Calculated properties

According to PBE+D3(BJ), Sb2STe2 (C2/m, no. 12) ([010], [100] shear strain component = +0.75%) has an energy relative to the unstrained cell of 0.113 meV/atom and a shear stress of 0.162 GPa.
According to PET-OMat-S (machine-learned potential), ordered Hf0.75Ti0.25N (Pmm2, no. 25) (uniaxial ε_[001] = -2.25%, ε_⊥ = 0) has an energy relative to the unstrained cell of 8.971 meV/atom and a uniaxial stress, positive in tension of -11.45 GPa.
According to PET-OMat-S (machine-learned potential), Föppl-structure dilithium peroxide (biaxially strained by +1.5% in the (0001) plane, cell otherwise fixed) has an energy relative to the unstrained cell of 2.486 meV/atom and a mean in-plane stress, positive in tension of 3.119 GPa.
At the DFT (PBE) level, cubic TiS2 (Fd-3m) (+2.25% biaxial strain in the (001) plane) shows an energy relative to the unstrained cell of 4.187 meV/atom and a mean in-plane stress, positive in tension of 1.600 GPa.